{"compound": "Mo2C", "space_group": "Pbcn", "system": "ζ-Fe2N-type structure, axes a < c < b, in shear on (100) along [001], other stresses relaxed", "method": "r²SCAN", "strain along the plane normal under 17.5% shear [%]": 3.9, "strain along the plane normal under 19.2% shear [%]": 4.6, "strain along the plane normal under 21% shear [%]": 5.2}
{"compound": "ZrO2", "space_group": "Pca21", "system": "polar orthorhombic structure with a > c > b, (001) plane sheared in the [010] direction, all other stresses relaxed to zero", "method": "r²SCAN", "strain along the plane normal under 9.6% shear [%]": 0.3}